{"formula": "orthorhombic-I ZrO2", "sg": "Pbca", "case": "(010) surface, 15.1 Å film", "xc": "DFT-r2SCAN", "EA [eV]": 3.37, "experiment": "ZrO2 (phase not stated): electron affinity 2.07 eV"}
{"formula": "In₂CuSe₃Cl", "sg": "P1, #1", "case": "neutral In-site vacancy (site 2 of 2), simulation box of 35 atoms", "xc": "r2SCAN+rVV10", "total magnetization of the cell [Bohr magnetons]": 1, "largest local spin magnetic moment μ_spin [Bohr magnetons]": 0.268}
{"formula": "ordered Mg₀.₂Cd₀.₈O (110)", "sg": "I4/mmm, #139", "case": "thickness t = 9.3 Å", "xc": "HSE03", "ionization energy [eV]": 5.14}
{"formula": "DyVO4", "sg": "I41/a", "xc": "TM", "total magnetic moment per atom [μB/atom]": 0.83}
{"formula": "InCaClBr₂ (100)", "sg": "Cmcm, #63", "case": "thickness t = 8.5 Å", "xc": "DFT-HSE06", "ionization energy [eV]": 6.13}
{"formula": "Sr4Mg5La", "sg": "P4/mmm", "xc": "DFT-r2SCAN", "E_form [eV per atom]": -0.06}
{"formula": "Al₄Ga₃MgBa₂", "sg": "P4̄m2, #115", "case": "neutral Al-site vacancy (site 3 of 3), 30-atom supercell, referenced to the pure elements", "xc": "DFT-PBEsol", "E_f [eV]": 0.51}
{"formula": "ZrNbSe3Te", "sg": "Pm", "xc": "r2SCAN+rVV10", "D(E) averaged from about 0.4 eV below to about 0.4 eV above E_F [states/eV per atom]": 0.491, "G_H [GPa]": 26.02, "Hill Young's modulus E_H [GPa]": 63.24, "ν (Hill average)": 0.215}
{"formula": "RhCaP", "sg": "I4₁md, #109", "xc": "DFT-r2SCAN", "atomic volume [Å³ per atom]": 19.0}
{"formula": "Rh12Ti3Al", "sg": "Fmm2", "xc": "DFT-r2SCAN", "atomic volume [Å³ per atom]": 14.0}
{"formula": "SnPt₂Y", "case": "thin film exposing the (101̄0) face, thickness ~12 Å, Pd replacing the outermost Pt atoms", "xc": "HISS", "D(E) averaged from about 0.2 eV below to about 0.2 eV above E_F [states/eV per atom]": 0.266}
{"formula": "Hf2ZrS2Se4", "sg": "C2/m", "case": "sheet, 1 layer", "xc": "r2SCAN+D3(BJ)", "remark": "doubtful", "conduction-band effective mass [m₀]": 0.39}
{"formula": "ordered W₀.₇₅Mo₀.₂₅Ru₃", "sg": "Pmm2, #25", "case": "neutral Ru-on-W antisite defect (site 1 of 3), simulation box of 32 atoms", "xc": "optPBE-vdW", "D(E) averaged from about 0.4 eV below to about 0.4 eV above E_F [states/eV per atom]": 0.935}
{"formula": "Al₂PdPtCa", "sg": "P4/nmm, #129", "case": "neutral Al-site vacancy (5-fold site), 30-atom supercell, referenced to the pure elements", "xc": "DFT-HSE06", "remark": "doubtful: it includes the strain energy of another functional's geometry", "E_f [eV]": 1.79}
{"formula": "Zr₃SOSe₃Te", "sg": "Cm, #8", "xc": "MACE-MPA-0 (machine-learned potential)", "remark": "doubtful: it includes the strain energy of another functional's geometry", "E_form [eV per atom]": -1.59}
{"formula": "Ge₂AlTaO₆", "sg": "R3, #146", "case": "two-dimensional (2D) nanosheet, number of layers: 2", "xc": "rev-vdW-DF2", "remark": "doubtful", "ionization energy [eV]": 5.66}
{"formula": "InNi₂Sc₂", "case": "thin film exposing the (100) face, ~7 Å thick, indexed on the ordered crystal's axes", "xc": "DFT-PBEsol", "a-axis lattice constant [Å]": 3.307, "b-axis lattice constant [Å]": 7.066, "avg. NN distance r_NN [Å]": 2.541, "out-of-plane distance between the outermost atoms [Å]": 5.637}
{"formula": "ordered Hf₀.₅Ti₃.₅AlN₃", "sg": "P3m1, #156", "case": "B replacing N (site 1 of 6), dopant: B, 5.56%", "xc": "DFT-r2SCAN", "a-axis lattice constant [Å]": 3.018, "c lattice constant [Å]": 23.62, "average bond length at the dopant site (6 nearest neighbors) [Å]": 2.139, "lattice volume change on a per-atom basis [%]": 0.798}
{"formula": "TcSr₂O₄ (001)", "sg": "I4/mmm, #139", "case": "thickness t = 12.8 Å", "xc": "DFT-r2SCAN", "D(E) averaged from about 0.2 eV below to about 0.2 eV above E_F [states/eV per atom]": 0.321}
{"formula": "ZnAgMn (110)", "sg": "P4/nmm, #129", "case": "thickness t = 7.9 Å", "xc": "r2SCAN+rVV10", "vacuum work function [eV]": 4.78}
{"formula": "Ti3MoC3N", "sg": "R3m", "case": "(11-20) surface, 6.0 Å film", "xc": "r2SCAN+SOC", "vacuum work function [eV]": 3.77}
{"formula": "MnWO4", "sg": "Cmcm", "case": "neutral W vacancy, 36-atom cell", "xc": "DFT-r2SCAN", "remark": "not the ground state", "total magnetization of the cell [Bohr magnetons]": 26, "largest local spin magnetic moment μ_spin [Bohr magnetons]": 4.267}
{"formula": "ordered MnAs₀.₅Sb₀.₅ (112̄0)", "sg": "P6̄m2, #187", "case": "thickness t = 7.5 Å", "xc": "DFT-HSE06", "total magnetic moment per atom [μB/atom]": 2.00}
{"formula": "RhMo₂Ti₂", "sg": "I4/mmm, #139", "xc": "DFT-HSE06", "remark": "doubtful: it includes the strain energy of another functional's geometry", "E_form [eV per atom]": -0.56}
{"formula": "ordered HfTe₀.₇₅Se₀.₂₅", "sg": "C2, #5", "xc": "mBEEF", "E_form [eV per atom]": -0.77}
{"formula": "chalcopyrite AgGaSe2", "sg": "I-42d", "case": "Mo substituting for Ga, 1 in 10", "xc": "DD-RSH-CAM", "remark": "doubtful", "calculated largest energy gap near the Fermi level [eV]": 0.916, "calculated energy separation between the highest filled and lowest empty states [eV]": 0.916, "experiment": "undoped AgGaSe2 (chalcopyrite, I-42d): band gap 1.8 eV (298 K)"}
{"formula": "ordered Cd₀.₆Zn₀.₄S₀.₆Te₀.₄", "sg": "Cm, #8", "xc": "PET-OMat-S (machine-learned potential)", "lowest optical phonon frequency at Γ (imaginary shown as negative) [1/cm]": 37.12}
{"formula": "Rb2CaZn2S4", "sg": "C2/m", "xc": "r2SCAN+D4", "highest phonon frequency at q = 0 for the cell used in the calculation [1/cm]": 330.7}
{"formula": "CrTa₃Se₈", "sg": "P6̄m2, #187", "case": "Sb replacing Ta (site 2 of 2), 1/9 substitution", "xc": "optB88-vdW", "remark": "not the ground state; doubtful", "total magnetization of the cell [Bohr magnetons]": 6.747}
{"formula": "ordered Hf₀.₅Zr₀.₂₅Ti₀.₂₅N", "sg": "R3̄m, #166", "xc": "optPBE-vdW", "calculated bandgap energy [eV]": 0.00}
{"formula": "KAuBr6", "sg": "P-1", "case": "Ba substituting for K, 1 in 4", "xc": "DFT-r2SCAN", "substitutional energy [eV]": -2.51}
{"formula": "ZrVO4", "sg": "P2/c", "case": "neutral O vacancy (3-fold site), 24-atom cell", "xc": "DFT-r2SCAN", "total magnetization of the cell [Bohr magnetons]": 6, "largest local spin magnetic moment μ_spin [Bohr magnetons]": 1.560}